Relaxed structures from a DFT study of Zn on Ga's site at the Ga core of the 30° Shockley partial in GaSb (F-43m)

They can include metastable forms and reference structures, such as a clean host or a free molecule. Learned potentials proposed many of the starting structures, and made any amorphous part.

The defect in the dipole's cell (Ga287Sb288Zn, charge -1), relaxed in r2SCAN:
576
Lattice="23.1983 -21.2788 1.0439 21.9976 21.2788 -0.9209 0 0 17.3492" pbc="T T T"
Sb 13.516 10.184 -0.388
Ga 31.075 11.066 -0.313
Sb 18.607 6.638 -0.197
Sb 26.132 6.62 -0.165
Ga 21.119 7.511 -0.163
Ga 28.626 7.503 -0.224
Sb 21.088 10.167 -0.176
Sb 28.592 10.155 -0.227
Ga 23.594 11.046 -0.171
Ga 16.042 11.058 -0.248
Sb 16.068 13.721 -0.22
Ga 26.093 14.589 -0.164
Sb 23.712 3.081 -0.079
Ga 18.676 3.984 -0.126
Ga 26.208 3.966 -0.109
Sb 23.593 13.703 -0.133
Ga 18.591 14.597 -0.143
Sb 26.12 17.245 -0.084
Sb 18.655 17.255 -0.057
Ga 23.834 0.428 0.05
Ga 21.177 18.153 -0.027
Sb 14.02 -0.48 0.15
Ga 16.464 0.451 0.058
Ga 29.066 -3.112 0.236
Ga 14.037 -3.143 0.305
Sb 34.232 -3.872 0.415
Ga 11.61 -6.827 0.502
Ga 34.222 -6.537 0.55
Sb 11.628 -4.213 0.509
Sb 9.079 -7.581 0.641
Ga 6.608 -3.129 0.773
Ga 36.75 -3.065 0.945
Sb 6.65 -0.451 0.934
Ga 4.213 0.482 1.047
Sb 44.593 -0.458 1.181
Ga 42.114 0.442 1.244
Sb 4.566 3.124 1.305
Sb 36.933 -0.409 1.409
Ga 7.121 3.994 1.374
Sb 7.18 6.654 1.478
Ga 37.312 4.048 1.619
Sb 37.352 6.689 1.657
Ga 9.717 7.508 1.691
Sb 12.361 3.047 1.831
Sb 34.828 3.212 1.82
Ga 32.361 7.564 1.798
Sb 32.341 10.203 1.827
Ga 12.26 11.099 1.758
Ga 14.869 3.978 1.948
Sb 14.813 6.637 1.862
Sb 29.886 6.636 1.937
Sb 17.312 10.177 1.934
Sb 10.367 -0.672 2.006
Ga 29.95 3.98 2
Sb 22.377 6.623 2.015
Ga 17.332 7.519 1.956
Ga 24.879 7.502 2.004
Sb 24.844 10.156 1.994
Ga 27.342 11.037 1.95
Ga 19.828 11.054 1.99
Sb 19.841 13.712 2.028
Sb 27.332 13.689 1.985
Ga 22.351 14.596 2.047
Sb 32.516 -0.449 2.11
Sb 19.945 3.091 2.067
Sb 27.467 3.083 2.063
Ga 22.448 3.969 2.076
Sb 22.401 17.254 2.135
Ga 24.907 18.153 2.112
Sb 25.137 -0.456 2.209
Ga 20.1 0.442 2.241
Ga 27.634 0.426 2.155
Ga 22.762 -17.267 2.348
Sb 17.612 -0.449 2.288
Ga 12.736 0.44 2.262
Sb 20.259 -18.17 2.381
Sb 22.831 -14.611 2.429
Ga 25.342 -13.723 2.44
Ga 22.83 -6.641 2.439
Sb 22.767 -3.987 2.372
Ga 17.755 -3.103 2.395
Ga 25.27 -3.109 2.374
Ga 17.845 -13.711 2.494
Sb 17.851 -11.061 2.521
Sb 25.37 -11.065 2.472
Ga 20.349 -10.177 2.473
Ga 27.886 -10.181 2.517
Sb 20.328 -7.524 2.456
Sb 27.882 -7.523 2.489
Ga 15.314 -6.661 2.536
Sb 15.273 -4.006 2.482
Sb 30.361 -3.972 2.465
Ga 32.888 -3.07 2.517
Ga 30.401 -6.63 2.567
Ga 10.337 -3.262 2.615
Sb 32.943 -11.092 2.683
Ga 12.849 -10.221 2.661
Sb 12.835 -7.578 2.694
Sb 35.481 -7.507 2.743
Ga 34.803 0.694 2.651
Ga 7.826 -6.713 2.827
Sb 7.842 -4.07 2.887
Ga 38.011 -6.656 2.987
Ga 8.111 0.456 2.994
Sb 38.072 -3.995 3.076
Ga 40.615 -3.131 3.171
Sb 3.048 -0.457 3.22
Ga 0.574 0.455 3.286
Sb 40.887 -0.475 3.401
Ga 38.417 0.386 3.5
Sb 8.432 3.071 3.529
Sb 38.536 3.08 3.732
Ga 36.11 7.555 3.845
Ga 10.999 3.889 3.923
Sb 10.996 6.578 3.893
Ga 33.625 4.163 3.981
Sb 33.589 6.773 3.978
Ga 13.518 7.501 4.007
Sb 13.52 10.177 3.954
Ga 31.093 11.054 4.021
Sb 18.601 6.63 4.141
Ga 28.636 7.517 4.111
Sb 28.598 10.168 4.109
Ga 16.042 11.061 4.093
Sb 16.063 13.726 4.127
Sb 16.153 3.09 4.161
Sb 31.208 3.084 4.151
Ga 18.669 3.974 4.215
Ga 26.209 3.965 4.226
Sb 26.143 6.622 4.17
Ga 21.113 7.508 4.175
Sb 21.089 10.165 4.16
Ga 23.596 11.048 4.166
Sb 23.605 13.707 4.202
Ga 18.586 14.596 4.203
Ga 26.108 14.595 4.171
Sb 26.158 17.255 4.248
Ga 31.284 0.397 4.293
Sb 23.716 3.085 4.255
Sb 18.643 17.254 4.299
Ga 21.16 18.151 4.32
Sb 21.397 -0.451 4.396
Sb 28.809 -0.459 4.386
Ga 16.295 0.446 4.427
Ga 23.886 0.433 4.37
Sb 23.996 -18.16 4.51
Ga 26.518 -17.258 4.526
Ga 21.509 -3.103 4.53
Sb 13.793 -0.475 4.544
Ga 19.017 -17.275 4.57
Sb 19.081 -14.616 4.643
Sb 26.594 -14.602 4.613
Ga 21.58 -13.725 4.607
Sb 21.599 -11.067 4.638
Ga 24.105 -10.182 4.636
Sb 24.091 -7.526 4.618
Ga 19.076 -6.645 4.626
Ga 26.603 -6.649 4.643
Sb 19.018 -3.992 4.562
Sb 26.548 -3.994 4.565
Ga 14.01 -3.124 4.645
Ga 29.061 -3.105 4.601
Ga 29.119 -13.719 4.679
Sb 29.158 -11.056 4.701
Ga 16.603 -10.183 4.701
Sb 16.582 -7.533 4.69
Sb 14.118 -11.089 4.795
Ga 31.685 -10.171 4.825
Sb 31.7 -7.496 4.767
Ga 11.547 -6.651 4.848
Sb 34.247 -3.881 4.774
Ga 34.225 -6.564 4.871
Sb 11.523 -3.98 4.862
Sb 9.072 -7.575 4.978
Ga 6.668 -3.141 5.104
Ga 36.816 -3.088 5.248
Sb 6.915 -0.475 5.211
Ga 34.895 0.693 5.165
Ga 4.415 0.455 5.337
Sb 44.508 -0.458 5.555
Ga 42.028 0.446 5.635
Sb 4.594 3.113 5.631
Sb 37.18 -0.466 5.69
Ga 7.136 3.985 5.693
Sb 7.191 6.649 5.803
Ga 37.341 4.054 5.917
Sb 37.362 6.693 5.991
Ga 9.724 7.505 6.022
Sb 34.872 3.192 6.072
Ga 12.259 11.101 6.092
Sb 12.322 3.028 6.188
Sb 14.802 6.617 6.206
Ga 32.353 7.571 6.181
Sb 32.339 10.209 6.185
Ga 14.85 3.952 6.294
Ga 29.943 3.976 6.3
Sb 22.379 6.624 6.349
Sb 29.881 6.634 6.273
Ga 17.323 7.506 6.295
Ga 24.881 7.501 6.337
Sb 17.311 10.167 6.27
Sb 24.842 10.154 6.33
Ga 19.829 11.045 6.326
Ga 27.34 11.034 6.29
Sb 27.326 13.684 6.329
Sb 32.744 -0.384 6.406
Sb 19.95 3.092 6.402
Sb 27.459 3.082 6.404
Ga 22.452 3.97 6.413
Sb 19.848 13.703 6.362
Ga 22.357 14.594 6.379
Ga 24.92 18.158 6.436
Ga 20.126 0.442 6.537
Ga 27.582 0.427 6.549
Sb 22.416 17.252 6.461
Sb 17.645 -0.454 6.558
Sb 25.1 -0.459 6.576
Sb 20.244 -18.167 6.725
Ga 22.752 -17.265 6.691
Sb 22.77 -3.989 6.713
Ga 17.756 -3.107 6.719
Ga 25.275 -3.111 6.716
Sb 22.826 -14.608 6.769
Ga 17.853 -13.707 6.826
Ga 25.336 -13.714 6.78
Sb 25.37 -11.057 6.809
Ga 20.351 -10.176 6.813
Sb 20.327 -7.523 6.799
Sb 27.89 -7.513 6.829
Ga 22.829 -6.642 6.781
Sb 15.275 -4.011 6.802
Sb 30.38 -3.955 6.81
Ga 12.569 0.424 6.763
Sb 17.854 -11.057 6.861
Ga 27.889 -10.173 6.859
Ga 15.32 -6.665 6.861
Ga 30.413 -6.62 6.909
Ga 32.9 -3.02 6.858
Sb 32.944 -11.094 7.022
Ga 12.848 -10.226 6.962
Sb 12.838 -7.585 6.958
Sb 35.473 -7.5 7.085
Ga 10.306 -3.257 7.141
Ga 7.819 -6.724 7.171
Ga 38.003 -6.649 7.337
Sb 7.817 -4.084 7.261
Sb 38.045 -3.985 7.444
Ga 40.588 -3.118 7.52
Sb 3.105 -0.45 7.481
Ga 7.938 0.482 7.5
Ga 0.628 0.457 7.564
Sb 10.29 -0.665 7.752
Sb 40.763 -0.453 7.798
Ga 38.272 0.477 7.946
Sb 8.393 3.094 7.886
Sb 38.507 3.138 8.086
Sb 10.985 6.585 8.236
Ga 36.107 7.561 8.181
Ga 10.977 3.9 8.272
Ga 33.641 4.003 8.295
Sb 33.624 6.662 8.302
Ga 13.512 7.503 8.342
Sb 13.519 10.177 8.287
Ga 28.625 7.503 8.449
Sb 28.592 10.155 8.446
Ga 16.045 11.054 8.427
Ga 31.075 11.065 8.361
Sb 16.172 3.087 8.497
Sb 31.176 3.113 8.481
Ga 18.675 3.984 8.549
Sb 18.608 6.637 8.479
Sb 26.131 6.62 8.509
Ga 21.119 7.511 8.512
Sb 21.088 10.166 8.499
Ga 23.595 11.046 8.504
Sb 16.072 13.717 8.458
Sb 23.594 13.703 8.543
Ga 18.595 14.595 8.531
Ga 26.093 14.589 8.511
Ga 31.416 0.467 8.561
Sb 23.711 3.081 8.595
Ga 26.206 3.966 8.567
Sb 26.121 17.245 8.591
Sb 18.663 17.253 8.619
Ga 21.182 18.153 8.647
Sb 21.341 -0.452 8.746
Sb 28.917 -0.45 8.69
Ga 23.832 0.428 8.725
Ga 16.464 0.45 8.733
Sb 24.009 -18.16 8.839
Sb 14.02 -0.48 8.824
Ga 19.013 -17.27 8.916
Ga 26.529 -17.261 8.851
Sb 26.6 -14.604 8.941
Ga 21.578 -13.723 8.947
Sb 19.003 -3.988 8.9
Sb 26.561 -3.984 8.904
Ga 21.497 -3.104 8.867
Sb 19.077 -14.612 8.985
Ga 29.126 -13.73 9.01
Sb 21.603 -11.066 8.976
Sb 29.159 -11.063 9.038
Ga 16.592 -10.186 9.038
Ga 24.109 -10.178 8.976
Sb 16.566 -7.534 9.03
Sb 24.099 -7.522 8.955
Ga 19.061 -6.643 8.965
Ga 26.612 -6.641 8.983
Ga 14.036 -3.143 8.979
Ga 29.079 -3.101 8.951
Sb 14.095 -11.067 9.132
Sb 31.694 -7.497 9.113
Sb 34.225 -3.875 9.114
Ga 31.684 -10.173 9.163
Ga 11.61 -6.827 9.176
Ga 34.216 -6.56 9.215
Sb 11.627 -4.213 9.184
Sb 9.078 -7.582 9.315
Ga 6.608 -3.129 9.448
Ga 36.772 -3.04 9.61
Sb 6.65 -0.451 9.61
Ga 4.213 0.482 9.722
Sb 44.594 -0.458 9.857
Ga 42.115 0.443 9.923
Sb 4.566 3.124 9.98
Ga 7.121 3.993 10.049
Sb 36.927 -0.391 10.085
Sb 7.18 6.654 10.153
Ga 37.312 4.051 10.298
Sb 37.353 6.691 10.332
Ga 9.717 7.508 10.367
Ga 12.26 11.1 10.426
Sb 12.361 3.047 10.506
Sb 34.829 3.215 10.499
Sb 14.813 6.637 10.539
Ga 32.361 7.563 10.471
Sb 32.341 10.203 10.5
Ga 14.869 3.978 10.624
Sb 29.886 6.636 10.607
Ga 17.332 7.519 10.632
Sb 17.312 10.177 10.611
Ga 27.342 11.037 10.624
Sb 10.368 -0.672 10.68
Sb 19.945 3.091 10.742
Sb 27.465 3.082 10.738
Ga 29.949 3.98 10.675
Sb 22.377 6.623 10.69
Ga 24.879 7.502 10.679
Sb 24.844 10.156 10.668
Ga 19.828 11.054 10.665
Sb 19.841 13.711 10.705
Sb 27.332 13.689 10.659
Ga 22.351 14.596 10.722
Sb 32.519 -0.445 10.813
Ga 27.629 0.426 10.847
Ga 22.448 3.969 10.752
Sb 22.402 17.254 10.811
Ga 24.908 18.152 10.788
Sb 25.133 -0.457 10.884
Ga 12.736 0.44 10.937
Ga 20.1 0.442 10.917
Ga 22.762 -17.266 11.023
Sb 22.77 -3.987 11.043
Sb 17.612 -0.449 10.963
Sb 20.26 -18.168 11.057
Sb 22.832 -14.61 11.104
Ga 25.342 -13.722 11.115
Sb 25.37 -11.064 11.147
Ga 20.35 -10.177 11.147
Sb 20.328 -7.524 11.13
Ga 22.83 -6.641 11.114
Ga 17.755 -3.103 11.069
Ga 25.274 -3.109 11.05
Ga 17.845 -13.71 11.169
Sb 17.852 -11.06 11.195
Ga 27.885 -10.18 11.195
Sb 27.882 -7.522 11.17
Ga 15.314 -6.661 11.21
Sb 15.273 -4.007 11.156
Sb 30.365 -3.97 11.167
Ga 32.894 -3.065 11.237
Ga 12.849 -10.221 11.335
Ga 30.401 -6.629 11.26
Ga 10.337 -3.262 11.29
Sb 32.942 -11.092 11.363
Sb 12.835 -7.579 11.368
Sb 35.478 -7.505 11.417
Ga 34.803 0.707 11.358
Ga 7.826 -6.713 11.502
Sb 7.842 -4.07 11.562
Ga 38.008 -6.651 11.657
Sb 38.069 -3.991 11.75
Ga 8.111 0.456 11.669
Ga 40.612 -3.131 11.839
Sb 3.049 -0.457 11.895
Ga 0.574 0.455 11.961
Sb 40.882 -0.475 12.076
Ga 38.41 0.386 12.187
Sb 8.432 3.072 12.204
Sb 38.534 3.082 12.409
Ga 36.11 7.558 12.521
Ga 10.999 3.89 12.598
Sb 10.995 6.58 12.569
Sb 13.516 10.184 12.628
Ga 33.621 4.169 12.658
Sb 33.588 6.778 12.652
Ga 13.517 7.506 12.68
Ga 31.094 11.054 12.695
Sb 16.153 3.091 12.836
Sb 31.204 3.091 12.823
Sb 18.6 6.63 12.817
Sb 26.143 6.622 12.844
Ga 28.636 7.517 12.784
Sb 21.088 10.165 12.835
Sb 28.598 10.168 12.783
Ga 23.596 11.048 12.841
Ga 16.039 11.066 12.766
Sb 16.057 13.731 12.801
Ga 26.108 14.595 12.846
Sb 23.717 3.084 12.93
Ga 18.669 3.974 12.89
Ga 26.21 3.965 12.903
Ga 21.113 7.508 12.851
Sb 23.604 13.707 12.877
Ga 18.58 14.598 12.876
Sb 26.157 17.255 12.924
Ga 23.885 0.433 13.048
Ga 31.283 0.41 12.998
Sb 18.637 17.255 12.972
Ga 21.155 18.151 12.994
Sb 21.397 -0.451 13.07
Sb 28.812 -0.467 13.064
Ga 16.296 0.446 13.102
Sb 23.996 -18.16 13.185
Ga 19.015 -17.275 13.245
Ga 26.518 -17.259 13.2
Sb 19.019 -3.992 13.235
Sb 26.545 -3.994 13.238
Ga 21.511 -3.104 13.203
Sb 13.793 -0.475 13.219
Sb 19.081 -14.616 13.318
Sb 26.594 -14.602 13.288
Ga 21.579 -13.725 13.281
Sb 21.597 -11.068 13.313
Ga 24.103 -10.183 13.312
Sb 24.088 -7.528 13.292
Ga 19.076 -6.644 13.3
Ga 26.599 -6.648 13.323
Ga 14.01 -3.124 13.32
Ga 29.059 -3.117 13.315
Ga 29.118 -13.718 13.354
Sb 29.158 -11.055 13.378
Ga 16.604 -10.181 13.375
Sb 16.583 -7.532 13.364
Sb 14.119 -11.087 13.47
Ga 31.683 -10.16 13.501
Sb 31.704 -7.488 13.454
Ga 11.547 -6.651 13.523
Ga 34.228 -6.532 13.535
Sb 11.524 -3.98 13.536
Sb 34.223 -3.867 13.486
Sb 9.073 -7.576 13.653
Ga 6.668 -3.141 13.779
Ga 36.783 -3.095 13.91
Sb 6.916 -0.475 13.886
Ga 34.86 0.699 13.876
Ga 4.415 0.455 14.012
Sb 44.507 -0.459 14.229
Ga 42.026 0.443 14.309
Sb 4.594 3.113 14.306
Sb 37.155 -0.468 14.361
Ga 7.136 3.986 14.368
Sb 7.192 6.65 14.477
Ga 37.341 4.063 14.593
Sb 34.875 3.205 14.747
Sb 37.365 6.7 14.667
Ga 9.723 7.51 14.697
Ga 12.256 11.114 14.766
Sb 12.322 3.029 14.863
Sb 14.8 6.621 14.881
Sb 29.88 6.639 14.948
Ga 32.354 7.574 14.856
Sb 17.308 10.17 14.944
Sb 32.339 10.211 14.86
Ga 14.849 3.955 14.969
Ga 29.942 3.983 14.974
Sb 22.379 6.624 15.024
Ga 17.322 7.509 14.969
Ga 24.882 7.501 15.011
Sb 24.843 10.155 15.005
Ga 19.826 11.047 15.001
Ga 27.341 11.033 14.964
Sb 19.844 13.706 15.036
Sb 27.326 13.683 15.004
Sb 32.733 -0.428 15.059
Sb 19.951 3.092 15.077
Sb 27.46 3.082 15.078
Ga 22.453 3.969 15.088
Ga 22.354 14.594 15.054
Sb 22.411 17.252 15.136
Ga 24.917 18.158 15.111
Sb 17.646 -0.454 15.233
Ga 20.127 0.442 15.212
Ga 27.586 0.426 15.224
Sb 25.102 -0.459 15.251
Sb 20.243 -18.169 15.4
Ga 22.75 -17.267 15.366
Sb 22.823 -14.611 15.444
Sb 22.767 -3.988 15.387
Ga 17.757 -3.107 15.393
Ga 25.27 -3.112 15.389
Ga 12.569 0.424 15.438
Ga 17.854 -13.704 15.501
Ga 25.333 -13.717 15.455
Sb 17.855 -11.055 15.535
Sb 25.366 -11.062 15.484
Ga 20.352 -10.174 15.488
Ga 27.882 -10.176 15.533
Sb 20.327 -7.522 15.474
Sb 27.887 -7.52 15.503
Ga 15.32 -6.664 15.536
Ga 22.828 -6.642 15.456
Sb 15.277 -4.011 15.476
Sb 30.411 -3.939 15.485
Ga 12.849 -10.224 15.637
Sb 12.839 -7.583 15.633
Ga 30.393 -6.587 15.582
Zn 32.897 -3.024 15.557
Sb 32.944 -11.09 15.695
Sb 35.464 -7.49 15.758
Ga 7.82 -6.724 15.846
Ga 10.307 -3.257 15.815
Sb 7.818 -4.084 15.936
Ga 37.993 -6.641 16.009
Sb 38.032 -3.979 16.112
Ga 40.575 -3.12 16.192
Sb 3.105 -0.45 16.155
Ga 0.628 0.456 16.238
Ga 7.938 0.482 16.174
Sb 10.291 -0.665 16.426
Sb 40.757 -0.455 16.47
Ga 38.263 0.47 16.61
Sb 8.393 3.094 16.56
Sb 38.505 3.133 16.758
Ga 10.977 3.902 16.947
Sb 10.985 6.587 16.909
Ga 36.107 7.564 16.856
Ga 33.638 4.008 16.966
Sb 33.624 6.666 16.979
Ga 13.511 7.508 17.018
Ga 31.429 0.477 17.184
Sb 16.172 3.088 17.171
Sb 31.172 3.121 17.156
Sb 21.342 -0.451 17.421
Sb 28.929 -0.452 17.358
Sb 24.008 -18.161 17.513
Ga 26.529 -17.261 17.525
Ga 21.498 -3.104 17.542
Ga 19.01 -17.273 17.59
Sb 26.6 -14.604 17.615
Ga 21.576 -13.725 17.622
Sb 24.096 -7.524 17.63
Ga 19.062 -6.643 17.64
Sb 19.003 -3.988 17.576
Sb 26.55 -3.984 17.58
Sb 19.075 -14.614 17.659
Ga 29.126 -13.728 17.684
Sb 21.601 -11.067 17.651
Sb 29.161 -11.062 17.71
Ga 16.592 -10.185 17.714
Ga 24.107 -10.18 17.65
Sb 16.566 -7.533 17.706
Ga 26.607 -6.64 17.652
Sb 14.095 -11.065 17.808
Ga 31.683 -10.162 17.834
Sb 31.699 -7.488 17.773
